Simulation summary

crystal  case  functional  remark  result
non-crystalline In–Ga–Zn oxide with [In]:[Ga]:[Zn] = 2:1:1  In atom (bonded to 5 O at 2.03 to 2.22 Å), pristine, quenched model 1  LAK on r2SCAN geometries  such values missed their lab check, which had only other elements; a learned potential made the glass  nuclear quadrupole interaction constant C_Q(¹¹⁵In) -200 MHz
a-InGaZnO₄ at a low density of 4.75 g/cm³  In atom (bonded to 5 O at 2.05 to 2.20 Å), pristine, quenched model 5  HSE06 on r2SCAN geometries  such values missed their lab check, which had only other elements; a learned potential made the glass  nuclear quadrupole interaction constant C_Q(¹¹⁵In) 239 MHz
non-crystalline In-Ga oxide of metal composition In:Ga = 3:1  In atom (bonded to 6 O; 3.60 Å from the defect) at an O vacancy holding one H (charge -1; as H on metal; the missing O was bonded to 4 In; nearest metals Ga at 1.6 Å, In at 2.2 Å, In at 2.3 Å, In at 2.6 Å and In at 3.7 Å)  LAK on r2SCAN geometries  such values missed their lab check, which had only other elements; a learned potential made the glass; it may ionize in a larger cell; metals trap two of the electrons, and in HSE06 such forms are almost never as stable as charge +1  nuclear quadrupole interaction constant C_Q(¹¹⁵In) 206 MHz
non-crystalline In–Ga–Zn oxide with [In]:[Ga]:[Zn] = 2:2:1  In atom (bonded to 6 O at 2.07 to 2.60 Å), pristine, quenched model 3  r²SCAN  such values missed their lab check, which had only other elements; a learned potential made the glass  nuclear quadrupole interaction constant C_Q(¹¹⁵In) -163 MHz; EFG tensor asymmetry 0.57
amorphous In-Zn oxide (In:Zn = 1:5)  In atom (bonded to 5 O at 2.03 to 2.27 Å), defect-free, quenched sample 1  r²SCAN  such values missed their lab check, which had only other elements; a learned potential made the glass  nuclear quadrupole interaction constant C_Q(¹¹⁵In) -321 MHz; EFG tensor asymmetry 0.71
amorphous In-Ga-Zn oxide (In:Ga:Zn = 3:1:1)  In atom (bonded to 6 O at 2.12 to 2.35 Å), defect-free, quenched sample 2  LAK on r2SCAN geometries  such values missed their lab check, which had only other elements; a learned potential made the glass  nuclear quadrupole interaction constant C_Q(¹¹⁵In) 162 MHz
amorphous In-Ga-Zn oxide (In:Ga:Zn = 2:3:1)  In atom (bonded to 6 O; 3.40 Å from the defect) at an O vacancy (charge +2; the missing O was bonded to 1 In and 2 Ga; nearest metals In at 2.2 Å, Ga at 2.2 Å, Ga at 2.3 Å, In at 3.4 Å and Zn at 3.4 Å)  HSE06 on r2SCAN geometries  such values missed their lab check, which had only other elements; a learned potential made the glass  nuclear quadrupole interaction constant C_Q(¹¹⁵In) -259 MHz
non-crystalline In–Ga–Zn oxide with [In]:[Ga]:[Zn] = 3:1:2  In atom (with a share of the trapped electrons; neighbours O at 2.06, 2.15 and 2.16 Å; nearest metal In at 2.87 Å; 1.28 Å from the defect) at an O vacancy holding one H (charge -1; as H on metal; the missing O was bonded to 2 In and 2 Zn; nearest metals In at 1.3 Å, In at 1.7 Å, In at 2.8 Å, Zn at 3.8 Å and Ga at 3.8 Å)  r²SCAN  such values missed their lab check, which had only other elements; a learned potential made the glass; metals trap two of the electrons, and in HSE06 such forms are almost never as stable as charge +1  nuclear quadrupole interaction constant C_Q(¹¹⁵In) 379 MHz; EFG tensor asymmetry 0.51
amorphous In-Ga-Zn oxide (In:Ga:Zn = 1:1:4)  In atom (bonded to 6 O at 2.12 to 2.33 Å), defect-free, quenched sample 2  LAK on r2SCAN geometries  such values missed their lab check, which had only other elements; a learned potential made the glass  nuclear quadrupole interaction constant C_Q(¹¹⁵In) -146 MHz
non-crystalline In–Ga–Zn oxide with [In]:[Ga]:[Zn] = 4:2:3  In atom (bonded to 5 O; 2.93 Å from the defect) at interstitial H (charge -1; as H on metal; nearest metals In at 1.8 Å, Zn at 1.8 Å, Ga at 2.8 Å, In at 2.9 Å and Zn at 3.0 Å)  r²SCAN  such values missed their lab check, which had only other elements; a learned potential made the glass; usually not the lowest form at this charge  nuclear quadrupole interaction constant C_Q(¹¹⁵In) -306 MHz; EFG tensor asymmetry 0.87
non-crystalline In–Ga–Zn oxide with [In]:[Ga]:[Zn] = 1:1:2  In atom (bonded to 5 O; 3.54 Å from the defect) at an O vacancy holding one H (charge -1; as H on metal; the missing O was bonded to 1 In and 2 Zn; nearest metals Zn at 1.9 Å, Zn at 2.3 Å, Zn at 2.9 Å, In at 2.9 Å and Zn at 3.3 Å)  LAK on r2SCAN geometries  such values missed their lab check, which had only other elements; a learned potential made the glass; it may ionize in a larger cell; metals trap two of the electrons, and in HSE06 such forms are almost never as stable as charge +1; includes a lasting rearrangement of the glass  nuclear quadrupole interaction constant C_Q(¹¹⁵In) -337 MHz
non-crystalline In-Ga oxide of metal composition In:Ga = 1:2  In atom (bonded to 6 O; 2.55 Å from the defect) at interstitial H (charge +1; as a hydroxyl; nearest metals Ga at 2.3 Å, In at 2.5 Å, Ga at 2.7 Å, Ga at 2.8 Å and In at 3.1 Å)  LAK on r2SCAN geometries  such values missed their lab check, which had only other elements; a learned potential made the glass  nuclear quadrupole interaction constant C_Q(¹¹⁵In) 159 MHz
non-crystalline In–Ga–Zn oxide with [In]:[Ga]:[Zn] = 5:1:3  In atom (bonded to 6 O; 2.73 Å from the defect) at an O vacancy holding two H (charge +2; as one H on metal and a hydroxyl; the missing O was bonded to 3 In and 1 Zn; nearest metals In at 2.0 Å, In at 2.5 Å, In at 2.6 Å, Zn at 2.6 Å and In at 3.6 Å)  HSE06 on r2SCAN geometries  such values missed their lab check, which had only other elements; a learned potential made the glass  nuclear quadrupole interaction constant C_Q(¹¹⁵In) -188 MHz
non-crystalline In-Zn oxide of metal composition In:Zn = 1:3  In atom (bonded to 4 O; to 5 O without the defect; 2.45 Å from the defect) at an O vacancy (charge +2; the missing O was bonded to 4 In; nearest metals In at 2.2 Å, In at 2.5 Å, In at 2.6 Å, In at 2.6 Å and Zn at 2.9 Å)  r²SCAN  such values missed their lab check, which had only other elements; a learned potential made the glass  nuclear quadrupole interaction constant C_Q(¹¹⁵In) 120 MHz; EFG tensor asymmetry 0.74
amorphous In-Ga oxide (In:Ga = 1:5)  In atom (with a share of the trapped electrons; neighbours O at 2.18, 2.18, 2.23 and 2.42 Å; nearest metal Ga at 2.64 Å; 1.52 Å from the defect) at an O vacancy (charge 0; the missing O was bonded to 1 In and 2 Ga; nearest metals In at 1.5 Å, Ga at 1.8 Å, Ga at 2.5 Å, Ga at 3.4 Å and Ga at 3.7 Å)  HSE06 on r2SCAN geometries  such values missed their lab check, which had only other elements; a learned potential made the glass  nuclear quadrupole interaction constant C_Q(¹¹⁵In) -201 MHz; EFG tensor asymmetry 0.67
non-crystalline In–Ga–Zn oxide with [In]:[Ga]:[Zn] = 3:2:1  In atom (bonded to 6 O; 3.07 Å from the defect) at an O vacancy holding two H (charge +2; as one H on metal and a hydroxyl; the missing O was bonded to 2 In, 1 Ga and 1 Zn; nearest metals Ga at 1.9 Å, Zn at 2.4 Å, In at 2.7 Å, In at 3.0 Å and In at 3.7 Å)  LAK on r2SCAN geometries  such values missed their lab check, which had only other elements; a learned potential made the glass; the sign means little, as η is near 1  nuclear quadrupole interaction constant C_Q(¹¹⁵In) 292 MHz
non-crystalline In₂O₃  In atom (bonded to 6 O; 3.74 Å from the defect) at an O vacancy holding two H (charge +2; as one H on metal and a hydroxyl; the missing O was bonded to 4 In; nearest metals In at 1.9 Å, In at 2.2 Å, In at 2.3 Å, In at 2.5 Å and In at 3.7 Å)  HSE06 on r2SCAN geometries  such values missed their lab check, which had only other elements; a learned potential made the glass  nuclear quadrupole interaction constant C_Q(¹¹⁵In) -143 MHz
non-crystalline In–Ga–Zn oxide with [In]:[Ga]:[Zn] = 10:1:1  In atom (neighbours O at 2.13, 2.15, 2.16 and 2.17 Å; H at 1.82 Å; nearest metal In at 3.17 Å; 1.82 Å from the defect) at an O vacancy holding one H (charge -1; as H on metal; the missing O was bonded to 3 In; nearest metals In at 2.1 Å, In at 2.2 Å, In at 2.3 Å, In at 2.6 Å and In at 3.6 Å)  HSE06 on r2SCAN geometries  such values missed their lab check, which had only other elements; a learned potential made the glass; it may ionize in a larger cell; metals trap two of the electrons, and in HSE06 such forms are almost never as stable as charge +1  nuclear quadrupole interaction constant C_Q(¹¹⁵In) 320 MHz; EFG tensor asymmetry 0.12
non-crystalline In-Zn oxide of metal composition In:Zn = 5:1  In atom (neighbours O at 2.10, 2.13, 2.25, 2.32 and 2.38 Å; nearest metal In at 3.32 Å; 4.0 Å from the defect) at an O vacancy (charge +2; the missing O was bonded to 4 In; nearest metals In at 2.1 Å, In at 2.2 Å, In at 2.3 Å, In at 2.3 Å and In at 3.4 Å)  r²SCAN  such values missed their lab check, which had only other elements; a learned potential made the glass; includes a lasting rearrangement of the glass  nuclear quadrupole interaction constant C_Q(¹¹⁵In) -234 MHz; EFG tensor asymmetry 0.61
non-crystalline In-Ga oxide of metal composition In:Ga = 2:1  In atom (bonded to 5 O at 2.06 to 2.26 Å), pristine, quenched model 2  HSE06 on r2SCAN geometries  such values missed their lab check, which had only other elements; a learned potential made the glass; the sign means little, as η is near 1  nuclear quadrupole interaction constant C_Q(¹¹⁵In) 305 MHz
non-crystalline In–Ga–Zn oxide with [In]:[Ga]:[Zn] = 5:1:6  In atom (bonded to 5 O; 3.93 Å from the defect) at an O vacancy holding two H (charge 0; as two H on metals; the missing O was bonded to 3 In; nearest metals In at 2.0 Å, In at 2.4 Å, In at 2.5 Å, In at 2.6 Å and In at 3.1 Å)  HSE06 on r2SCAN geometries  such values missed their lab check, which had only other elements; a learned potential made the glass; includes a lasting rearrangement of the glass  nuclear quadrupole interaction constant C_Q(¹¹⁵In) -86 MHz